DFT results

PBE0-D3(BJ)//ωB97X-D3(BJ) predicts that gas-phase dissociative attachment (e + RhCl2(OH) → OH + RhCl2⁻) (remark: not checked against measurements; a ground state's spin is unsure) has a thermochemical reaction threshold ΔE(0 K) of -1.07 eV.
r2SCAN-D4//ωB97X-D3(BJ) predicts that dissociative electron attachment to gas-phase MoCl(NH2) yielding Mo(NH2)⁻ + Cl (remark: not checked against measurements) has a thermochemical reaction threshold ΔE(0 K) of 4.06 eV.
ωB97M-V//ωB97X-D3(BJ) gives the gas-phase dissociative electron attachment e⁻ + GeF4(NMe3) → GeF3(NMe3)⁻ (as loosely held pieces) + F (remark: not checked against measurements) a thermochemical reaction threshold ΔE(0 K) of 2.11 eV.
B2GP-PLYP-D3(BJ)//ωB97X-D3(BJ) gives dissociative electron attachment to gas-phase CoOCl yielding CoO⁻ + Cl (remark: not checked against measurements; a ground state's spin is unsure) a thermochemical reaction threshold ΔE(0 K) of 2.76 eV.
B2GP-PLYP-D3(BJ)//ωB97X-D3(BJ) gives the gas-phase dissociative ionization e⁻ + InH2(NEt2) → InH2⁺ + NEt2 + 2 e⁻ (remark: not checked against measurements) a thermochemical reaction threshold ΔE(0 K) of 9.39 eV.
CCSD(T)//ωB97X-D3(BJ) gives the gas-phase ion-pair formation e⁻ + SiCl2(OMe2) → SiCl2⁻ + Me2O⁺ + e⁻ (remark: not checked against measurements) a thermochemical reaction threshold ΔE(0 K) of 9.42 eV.
B2GP-PLYP-D3(BJ)//ωB97X-D3(BJ) gives the electron-induced dipolar dissociation of gaseous TaOF3 into F⁻ and TaOF2⁺ (remark: not checked against measurements) a thermochemical reaction threshold ΔE(0 K) of 12.12 eV.
B2GP-PLYP-D3(BJ)//ωB97X-D3(BJ) gives the RuS2 + S⁺ + 2e⁻ channel in the electron ionization of gas-phase RuS3 (remark: not checked against measurements; a ground state's spin is unsure) a thermochemical reaction threshold ΔE(0 K) of 15.02 eV.
r2SCAN-D4//ωB97X-D3(BJ) predicts that the gas-phase ion-pair formation e⁻ + BMe2(NEtMe) → BMe(NEtMe)⁺ + CH3⁻ + e⁻ (remark: not checked against measurements) has a thermochemical reaction threshold ΔE(0 K) of 9.75 eV.
B2GP-PLYP-D3(BJ)//ωB97X-D3(BJ) gives ion-pair dissociation of gaseous Al(SH) into Al⁺ and SH⁻ by electron impact (remark: not checked against measurements) a thermochemical reaction threshold ΔE(0 K) of 7.56 eV.
CCSD(T)//ωB97X-D3(BJ) predicts that the reaction MnF4(g) + e⁻ → MnF3(g) + F⁻(g) (remark: not checked against measurements; some of this molecule's thresholds have a large triples correction) has a thermochemical reaction threshold ΔE(0 K) of -1.01 eV.
r2SCAN-D4//ωB97X-D3(BJ) predicts that the gas-phase dissociative ionization e⁻ + PH2(OEt) → PH2⁺ + OEt + 2 e⁻ (remark: not checked against measurements; a structure keeps a stray imaginary mode) has a thermochemical reaction threshold ΔE(0 K) of 13.21 eV.
B2GP-PLYP-D3(BJ)//ωB97X-D3(BJ) predicts that the gas-phase dissociative electron attachment e⁻ + SiH2(OMe)2 → SiH(OMe)2⁻ + H (remark: not checked against measurements) has a thermochemical reaction threshold ΔE(0 K) of 2.79 eV.
CCSD(T)//ωB97X-D3(BJ) gives the reaction PF4(g) + e⁻ → PF3⁺(g) + F(g) + 2e⁻ (remark: not checked against measurements) a thermochemical reaction threshold ΔE(0 K) of 13.66 eV.
r2SCAN-D4//ωB97X-D3(BJ) predicts that the gas-phase dissociative electron attachment e⁻ + SiMe(NEt2) → SiMe + NEt2⁻ (remark: not checked against measurements) has a thermochemical reaction threshold ΔE(0 K) of 3.12 eV.
ωB97M-V//ωB97X-D3(BJ) predicts that the reaction AsO2Cl(g) + e⁻ → AsO2(g) + Cl⁻(g) (remark: not checked against measurements) has a thermochemical reaction threshold ΔE(0 K) of -1.00 eV.